GFN1-xTB (tight binding) gives alpha-gallium(III) oxide ((10-10) in-plane biaxial strain of +2%) a strain energy of 3.382 meV/atom and an average of the two in-plane principal stresses (tension taken as positive) of 2.170 GPa.
vdW-DF gives LiCuGa₂Se₄ in I-4 (uniaxially strained by -0.75% along [110]) a strain energy of 0.225 meV/atom and a uniaxial stress (tension positive) of -0.403 GPa.
LDA predicts that NaCl-type magnesium selenide (uniaxially strained by -0.75% along [111]) has a strain energy of 0.452 meV/atom and a uniaxial stress (tension positive) of -0.843 GPa.
WC predicts that magnesium metasilicate post-perovskite (uniaxially strained by -1% along [010]) has a strain energy of 0.985 meV/atom and a uniaxial stress (tension positive) of -3.809 GPa.